Computed values

- amorphous Ga74Sn26 oxide: r2SCAN with HSE06's shift (remark: a learned potential made the glass) refractive index at a wavelength of 633 nm 1.966
- amorphous Al63La16Si14Hf7 oxide: r2SCAN with HSE06's shift (remark: a learned potential made the glass) refractive index at a wavelength of 633 nm 1.775
- glassy Sn0.51Zn0.35In0.14O1.58: r2SCAN with HSE06's shift (remark: a learned potential made the glass) refractive index at a wavelength of 633 nm 2.087
- glassy In0.63Zn0.21Sn0.16O1.475: r2SCAN with HSE06's shift (remark: a learned potential made the glass) refractive index at a wavelength of 633 nm 2.139
- glassy Sn0.42Ge0.3In0.28O1.86: r2SCAN with HSE06's shift (remark: a learned potential made the glass) refractive index at a wavelength of 633 nm 2.025
- glassy In0.62Si0.26Zn0.12O1.57: r2SCAN with HSE06's shift (remark: a learned potential made the glass) refractive index at a wavelength of 633 nm 1.917
- glassy Ge0.5Zn0.4Ga0.1O1.55: r2SCAN with HSE06's shift (remark: a learned potential made the glass) refractive index at a wavelength of 633 nm 1.861
- glassy In0.43Zn0.3Sn0.14Ga0.13O1.42: r2SCAN with HSE06's shift (remark: a learned potential made the glass) refractive index at a wavelength of 633 nm 2.069
- glassy Ga0.53Zn0.47O1.265: r2SCAN with HSE06's shift (remark: a learned potential made the glass) refractive index at a wavelength of 633 nm 1.933
- glassy Sn0.46Zn0.23Zr0.19In0.12O1.71: r2SCAN with HSE06's shift (remark: a learned potential made the glass) refractive index at a wavelength of 633 nm 2.071
- glassy In0.69Ga0.23Ge0.08O1.54: r2SCAN with HSE06's shift (remark: a learned potential made the glass) refractive index at a wavelength of 633 nm 2.054
- amorphous In38Sn38Mg24 oxide: r2SCAN with HSE06's shift (remark: a learned potential made the glass) refractive index at a wavelength of 633 nm 2.019
- glassy Si–C–N–H (30 at.% Si, 19 at.% C, 21 at.% N and 30 at.% H, ρ = 1.930 g/cm³): r2SCAN with HSE06's shift (remark: a learned potential made the glass; this method failed a lab check: refractive index) refractive index at a wavelength of 633 nm 1.908
- amorphous In75Ga25 oxide: r2SCAN with HSE06's shift (remark: a learned potential made the glass) refractive index at a wavelength of 633 nm 2.093
- glassy Si0.33La0.28Al0.22Sr0.17O1.58: r2SCAN with HSE06's shift (remark: a learned potential made the glass) refractive index at a wavelength of 633 nm 1.731
- glassy Si0.56La0.32Al0.12O1.78: r2SCAN with HSE06's shift (remark: a learned potential made the glass) refractive index at a wavelength of 633 nm 1.720